{"compound": "orthorhombic CaNbO3", "system": "(120)-oriented surface", "method": "r²SCAN", "surface energy [J/m²]": 1.46}
{"compound": "strontium hexafluorozirconate", "space_group": "Cmme", "system": "(110)-oriented surface", "method": "r²SCAN", "surface energy [J/m²]": 0.45}
{"compound": "B33 HfPt", "space_group": "Cmcm", "system": "(131)-oriented surface", "method": "r²SCAN", "surface energy [J/m²]": 1.99}
{"compound": "Ca2PtO4", "space_group": "P-62m", "system": "(10-10)-oriented surface", "method": "r²SCAN", "surface energy [J/m²]": 1.14}
{"compound": "Sc2S", "space_group": "P4/nmm", "system": "(001)-oriented surface", "method": "r2SCAN+rVV10", "surface energy [J/m²]": 0.75}
{"compound": "TaBe12", "space_group": "I4/mmm", "system": "(101)-oriented surface", "method": "r²SCAN", "surface energy [J/m²]": 2.41}
{"compound": "YMgAg", "space_group": "P-62m", "system": "(0001) surface", "method": "r²SCAN", "surface energy [J/m²]": 1.07}
{"compound": "MgGeP2", "space_group": "I-42d", "system": "(116) surface", "method": "r2SCAN+rVV10", "surface energy [J/m²]": 1.01}
{"compound": "Ta4Ni3", "space_group": "P6/mmm", "system": "(10-13) surface, no spin", "method": "r²SCAN", "surface energy [J/m²]": 2.64}
{"compound": "MoMn3B4", "space_group": "Pm", "system": "(001)-oriented surface", "method": "r²SCAN", "surface energy [J/m²]": 2.44}
{"compound": "ordered CuIn0.125Ga0.875O2", "space_group": "C2/m", "system": "(130)-oriented surface", "method": "r²SCAN", "surface energy [J/m²]": 0.95}
{"compound": "Ti3Ni4Ga2", "space_group": "P-3m1", "system": "(11-21) surface, no spin", "method": "r²SCAN", "surface energy [J/m²]": 2.12}
{"compound": "ZrSiTe", "space_group": "P4/nmm", "system": "(001) surface", "method": "r2SCAN+rVV10", "surface energy [J/m²]": 0.24}
{"compound": "NaAgGeO3", "space_group": "P212121", "system": "(010) surface", "method": "r²SCAN", "surface energy [J/m²]": 0.68}
{"compound": "LiSr3TaO6", "space_group": "R-3c", "system": "(10-10)-oriented surface", "method": "r²SCAN", "surface energy [J/m²]": 1.23}
{"compound": "Zr2O", "space_group": "P-3m1", "system": "(0001)-oriented surface", "method": "r²SCAN", "surface energy [J/m²]": 1.30}
{"compound": "Cs2NiO2", "space_group": "I4/mmm", "system": "(101)-oriented surface", "method": "r2SCAN+U", "surface energy [J/m²]": 0.28}
{"compound": "Au2TiAl", "space_group": "Fm-3m", "system": "(111)-oriented surface", "method": "PBEsol", "surface energy [J/m²]": 1.28}
{"compound": "Cs2Pb2Te3", "space_group": "C2/c", "system": "(20-1)-oriented surface", "method": "r2SCAN+rVV10", "remark": "perhaps lowered by a distortion", "surface energy [J/m²]": 0.23}
{"compound": "nickel tantalate", "space_group": "P4_2/mnm", "system": "(111)-oriented surface", "method": "r2SCAN+U", "surface energy [J/m²]": 1.36}
{"compound": "Nb5In", "space_group": "C2/m", "system": "(11-1)-oriented surface", "method": "r²SCAN", "surface energy [J/m²]": 2.14}
{"compound": "TiV4W", "space_group": "C2/m", "system": "(40-1) surface", "method": "r²SCAN", "surface energy [J/m²]": 2.64}
{"compound": "PrAl2Si2", "space_group": "P-3m1", "system": "(10-12)-oriented surface", "method": "PBEsol", "surface energy [J/m²]": 0.99}
{"compound": "Fe3PdN", "space_group": "Pm-3m", "system": "(310) surface", "method": "r²SCAN", "surface energy [J/m²]": 1.92}
{"compound": "Cu13Ge2", "space_group": "C2/m", "system": "(51-2)-oriented surface", "method": "r²SCAN", "surface energy [J/m²]": 1.30}
{"compound": "GaBP2", "space_group": "I-42d", "system": "(116)-oriented surface", "method": "r²SCAN", "surface energy [J/m²]": 1.29}
{"compound": "Ti2Rh3Cu", "space_group": "P4/mmm", "system": "(110) surface", "method": "r²SCAN", "surface energy [J/m²]": 2.05}
{"compound": "Ge3SbTe6", "space_group": "P2_1/m", "system": "(10-2)-oriented surface", "method": "r2SCAN+rVV10", "surface energy [J/m²]": 0.24}
{"compound": "RbScO2", "space_group": "R-3m", "system": "(10-11)-oriented surface", "method": "r²SCAN", "surface energy [J/m²]": 0.56}
{"compound": "Ca6HfO8", "space_group": "Fm-3m", "system": "(100)-oriented surface", "method": "r²SCAN", "surface energy [J/m²]": 0.84}
{"compound": "Mg7Pd2Ga2", "space_group": "C2/m", "system": "(221)-oriented surface", "method": "r²SCAN", "surface energy [J/m²]": 0.91}
{"compound": "Sr2PtTiO6", "space_group": "I4/m", "system": "(103) surface", "method": "r²SCAN", "remark": "may be polar", "surface energy [J/m²]": 1.49}